TiWNi2 in P4/mmm, (110) surface, 5.6 Å film by SevenNet-l3i5 (machine-learned potential) → surface energy 2.2 J/m²
CsCl-type RuSi(110) surface, d_slab = 12.4 Å by PET-OMat-S (machine-learned potential) → surface energy 1.5 J/m²
Ba₃Ge₂(100) surface in P4₃2₁2, d_slab = 6.2 Å by GGA-PBE (remark: doubtful: it includes the strain energy of another functional's geometry) → surface energy 0.4 J/m²
KMnS₂(001) surface in C2/c, d_slab = 9.7 Å by SevenNet-0 (machine-learned potential) → surface energy 0.4 J/m²
marcasite FeTe₂(010) surface in Pnnm, d_slab = 6.1 Å by LDA (remark: doubtful) → surface energy 1.2 J/m²
ordered InP₀.₅Sb₀.₅(112̄0) surface in R3̄m, d_slab = 5.9 Å by GGA-PBEsol → surface energy 0.7 J/m²
Al₅GaN₆(101̄0) surface in P31m, d_slab = 4.7 Å by GGA-PBEsol → surface energy 2.5 J/m²
ordered Hf₀.₅Zr₀.₅C(112̄0) surface in R3̄m, d_slab = 5.0 Å by GGA-PBE → surface energy 3.5 J/m²